At the DFT (r2SCAN) level, WReB (100) (Ima2, orthorhombic) shows a workfunction of 5.04 eV.
At the DFT (r2SCAN) level, V₃AlH (102) (P4₂/mnm, tetragonal) shows a workfunction of 3.93 eV.
At the DFT (r2SCAN) level, W₇N (310) (I4/m, tetragonal) shows a workfunction of 4.76 eV.
At the DFT-PBEsol level, La₂YMg₂ (001) (I4/mmm, tetragonal) shows a workfunction of 2.71 eV.
At the DFT (r2SCAN) level, Sr₂LaCu₃O₇ (101) (Pmmm, orthorhombic) shows a workfunction of 3.92 eV.
At the DFT (r2SCAN) level, the (010) surface of TbReCo (Cmcm) shows a workfunction of 3.20 eV.
According to DFT-PBEsol, La₂AlI₃ (0001) (P-3m1, trigonal) has a workfunction of 3.71 eV.
According to DFT (r2SCAN), MgAl₃ (11-20) (P3m1, trigonal) has a workfunction of 4.18 eV.
According to DFT-PBEsol, Zr₃RuC (110) (P4/mmm, tetragonal) has a workfunction of 3.97 eV.
At the DFT (r2SCAN) level, the (010) surface of Pd4CdSi3 (Pmn21) shows a workfunction of 4.52 eV.
At the DFT (r2SCAN) level, the (10-11) surface of Sc2WB6 (P6/mmm) shows a workfunction of 3.56 eV.
At the DFT (r2SCAN) level, the (1-10) surface of SrOs3RhB4 (P-1) shows a workfunction of 2.58 eV.
At the DFT (r2SCAN) level, Nd₂CoGe₂ (20-1) (C2/m, monoclinic) shows a workfunction of 2.53 eV.
At the DFT (r2SCAN) level, Au₂Zn₃ (110) (I4/mmm, tetragonal) shows a workfunction of 4.72 eV.
At the DFT (r2SCAN) level, Sr₂₁La₆O₂₆ (001) (Immm, orthorhombic) shows a workfunction of 2.93 eV.
According to DFT (r2SCAN), the (201) surface of Ho2Ir (Pnma) has a workfunction of 2.90 eV.
At the DFT (r2SCAN) level, ScMnPt₂ (111) (P4/mmm, tetragonal) shows a workfunction of 4.23 eV.
According to DFT (r2SCAN), Cd₂B₉N₉ (001) (P-1, triclinic) has a workfunction of 3.71 eV.
According to DFT (LDA), ThIrSn (10-10) (P-62m, hexagonal) has a workfunction of 3.33 eV.
At the DFT (r2SCAN) level, K₅Te (011) (Pmmn, orthorhombic) shows a workfunction of 2.21 eV.
At the DFT (r2SCAN) level, the (331) surface of TiFeCo2 (Fm-3m) shows a workfunction of 3.93 eV.
According to r2SCAN+rVV10, Zr₅Pb₂Te (130) (Cmcm, orthorhombic) has a workfunction of 4.29 eV.
At the r2SCAN+rVV10 level, the (023) surface of LaSc2Te4 (Cmcm) shows a workfunction of 4.06 eV.
According to DFT (r2SCAN), Li₅SiSb₄ (120) (P4/m, tetragonal) has a workfunction of 3.87 eV.
At the r2SCAN+rVV10 level, skutterudite Ge₃Ir₂S₃ (10-11) shows a workfunction of 4.82 eV.
At the DFT-PBEsol level, hexagonal niobium disilicide (22-43) shows a workfunction of 4.44 eV. As measured, NbSi2 (P6222) has a work function of 4.2 eV.
According to DFT (r2SCAN), KHg (010) (P-1, triclinic) has a workfunction of 2.20 eV.
According to DFT (r2SCAN), Ta₂NbRh (110) (Fm-3m, cubic) has a workfunction of 4.54 eV.
According to DFT (r2SCAN), BaRh₃Ge₂ (11-21) (P6/mmm, hexagonal) has a workfunction of 3.64 eV.
According to r2SCAN+U, Y₄Ni₃ZrO₁₄ (11-20) (R-3m, rhombohedral) (NM calculation) has a workfunction of 3.49 eV.
According to r2SCAN+rVV10, ZnSb₂ (103) (I-42d, tetragonal) has a workfunction of 5.01 eV.
At the DFT (r2SCAN) level, the (01-11) surface of CaAl2Ge2 (P-3m1) shows a workfunction of 3.56 eV.